RPBE//rev-vdW-DF2 predicts that the step from cyclo[CH(O)CHCHCHCHCH]* and O* (initial state) to cyclo[CCHCH(O)CHCHCH]* and OH* (final state) on the Mo(321) facet has an activation barrier from the separately adsorbed reactants of 1.63 eV.

r²SCAN+rVV10//rev-vdW-DF2 predicts that the reaction of adsorbed cyclo[C(CH(CH3)2)CH(O)CHC(CH3)CHCH] with adsorbed O to adsorbed cyclo[C(CH(CH3)2)CH(O)CHC(CH2)CHCH] and OH on Ru(0001) (remark: the same calculation in rev-vdW-DF2 missed its lab check) has an activation barrier from the separately adsorbed reactants of 1.38 eV.